Computed values

Within DFT (PBE), PbFe2TiO6 (space group R3) (in the unit cell of PbFe2SnO6) is found to have a mean distance to the nearest neighbour of 2.009 Å and a mean distance from the Ti site to its 6 nearest neighbours of 2.023 Å.
Within DFT (PBEsol), MnCo2Ga (space group Fm-3m) (in the unit cell of MnCo2Sb) is found to have a mean distance to the nearest neighbour of 2.568 Å and a mean distance from the Ga site to its 8 nearest neighbours of 2.568 Å.
Zn6SnGe (space group Pmm2) (on the lattice of Cu6SnGe) was studied in DFT (PBEsol), where its mean distance to the nearest neighbour equals 2.534 Å and its mean distance from the Zn site to its 12 nearest neighbours equals 2.640 Å.
Within DFT (PBE), YGa2N3 (space group P3m1) (in the unit cell of InGa2N3) is found to have a mean distance to the nearest neighbour of 1.997 Å and a mean distance from the Y site to its 4 nearest neighbours of 2.168 Å.
Within DFT (PBE), a freestanding sheet of SnTaSe4 is found to have a mean distance to the nearest neighbour of 2.634 Å, a height between the outermost atoms of 3.133 Å, a lattice constant a of 3.688 Å, a lattice constant b of 6.824 Å and a mean distance from the Sn site to its 6 nearest neighbours of 2.786 Å.
Within DFT (PBE), InSc2N3 (space group P-3m1) (+1.6% biaxial strain parallel to (0001), zero out-of-plane strain) is found to have a mean distance to the nearest neighbour of 2.291 Å, a shortest distance from Sc to its first shell of neighbours of 2.272 Å and a longest distance from Sc to its first shell of neighbours of 2.305 Å.
Within DFT (PBE), CdZn4Se5 (space group I-4m2) (+2.4% biaxial strain in the (001) plane, other dimensions held) is found to have a mean distance to the nearest neighbour of 2.549 Å, a shortest distance from Cd to its first shell of neighbours of 2.696 Å and a longest distance from Cd to its first shell of neighbours of 2.696 Å.
CrMoN2 (space group P-6m2) (in the unit cell of TiMoN2) was studied in DFT (PBEsol), where its mean distance to the nearest neighbour equals 2.116 Å and its mean distance from the Cr site to its 6 nearest neighbours equals 2.106 Å.
TaW2MoSe8 (space group Pmm2) (+2% biaxial strain parallel to (010), zero out-of-plane strain) was studied in PBE+D3(BJ), where its mean distance to the nearest neighbour equals 2.556 Å, its shortest distance from Mo to its first shell of neighbours equals 2.552 Å and its longest distance from Mo to its first shell of neighbours equals 2.558 Å.
HfTi2V2N5 (space group Immm) ([100], [001] shear strain component = +3%) was studied in DFT (PBEsol), where its mean distance to the nearest neighbour equals 2.054 Å, its shortest distance from N to its first shell of neighbours equals 2.026 Å and its longest distance from N to its first shell of neighbours equals 2.241 Å.
Within DFT (PBE), MgSiN2 (space group P3m1) (on the lattice of MgGeN2) is found to have a mean distance to the nearest neighbour of 1.838 Å and a mean distance from the Si site to its first shell of neighbours of 1.668 Å.
Within DFT (PBE), Ca2Mg4AsBi3 (space group Cm) (+2.4% uniaxial strain along [001], other dimensions held) is found to have a mean distance to the nearest neighbour of 2.929 Å, a shortest distance from As to its first shell of neighbours of 2.755 Å and a longest distance from As to its first shell of neighbours of 2.801 Å.
Within DFT (PBEsol), KVS2 (space group R3m) (on the lattice of KVSe2) is found to have a mean distance to the nearest neighbour of 2.694 Å and a mean distance from the S site to its 3 nearest neighbours of 2.517 Å.
Within DFT (PBE), GeSi5C6 (space group P31m) (+1% biaxial strain parallel to (10-10), zero out-of-plane strain) is found to have a mean distance to the nearest neighbour of 1.913 Å, a shortest distance from Si to its first shell of neighbours of 1.893 Å and a longest distance from Si to its first shell of neighbours of 1.934 Å.
HgMnTe2 (space group P-4m2) (+1.5% biaxial strain parallel to (001), zero out-of-plane strain) was studied in DFT (PBE), where its mean distance to the nearest neighbour equals 2.781 Å, its shortest distance from Te to its first shell of neighbours equals 2.741 Å and its longest distance from Te to its first shell of neighbours equals 2.903 Å.
AgBiI4 (space group Imma) ([100], [001] shear strain component = +1.5%) was studied in r2SCAN meta-GGA, where its mean distance to the nearest neighbour equals 3.058 Å, its shortest distance from I to its first shell of neighbours equals 3.007 Å and its longest distance from I to its first shell of neighbours equals 3.279 Å.
Within DFT (PBEsol), a freestanding sheet of GeBiInTe4 is found to have a mean distance to the nearest neighbour of 2.929 Å, a height between the outermost atoms of 10.74 Å, a lattice constant a of 4.229 Å and a mean distance from the In site to its 6 nearest neighbours of 2.985 Å.
Within DFT (PBE), a freestanding sheet of GaS (ε_biax = +1.2% in plane) is found to have a mean distance to the nearest neighbour of 2.375 Å, a height between the outermost atoms of 4.588 Å, a shortest distance from S to its first shell of neighbours of 2.375 Å and a longest distance from S to its first shell of neighbours of 2.375 Å.
Within DFT (PBE), TiNbGe2Si2 (space group C2) (+0.75% shear strain between [100] and [010]) is found to have a mean distance to the nearest neighbour of 2.599 Å, a shortest distance from Nb to its first shell of neighbours of 2.624 Å and a longest distance from Nb to its first shell of neighbours of 2.886 Å.
Within DFT-LDA, CaCdPb (space group P-62m) (on the lattice of CaCdSn) is found to have a mean distance to the nearest neighbour of 2.980 Å and a mean distance from the Pb site to its 9 nearest neighbours of 3.063 Å.
BaPbTi2O6 (space group P4/mmm) (+2% biaxial strain parallel to (110), zero out-of-plane strain) was studied in DFT (PBE), where its mean distance to the nearest neighbour equals 2.181 Å, its shortest distance from Ti to its first shell of neighbours equals 2.002 Å and its longest distance from Ti to its first shell of neighbours equals 2.071 Å.
Fe2Pt3Ni (space group P2/m) (+1.5% shear strain between [001] and [010]) was studied in DFT (PBE), where its mean distance to the nearest neighbour equals 2.652 Å, its shortest distance from Ni to its first shell of neighbours equals 2.673 Å and its longest distance from Ni to its first shell of neighbours equals 2.726 Å.
LiPdGa6 (space group P4/mmm) (in the unit cell of CePdGa6) was studied in DFT (PBE), where its mean distance to the nearest neighbour equals 2.634 Å and its mean distance from the Li site to its 16 nearest neighbours equals 3.362 Å.
Within DFT-LDA, TiSi (space group Cmmm) (+3% biaxial strain parallel to (001), zero out-of-plane strain) is found to have a mean distance to the nearest neighbour of 2.638 Å, a shortest distance from Si to its first shell of neighbours of 2.638 Å and a longest distance from Si to its first shell of neighbours of 2.824 Å.